We ran r2SCAN+U on RuCoBi2O8 [Cmmm, no. 65] (at T = 600 K) and found that its a-axis lattice thermal conductivity is 5.8 W/mK, its lattice thermal conductivity κ_l in the b direction is 5.0 W/mK and its κ_ph ∥ c is 5.8 W/mK.
We ran r²SCAN on La2PdO4 [P4/ncc] (at 300 K) and found that its a-axis lattice thermal conductivity is 7.3 W/mK, its lattice thermal conductivity κ_l in the b direction is 7.3 W/mK and its κ_ph ∥ c is 7.3 W/mK.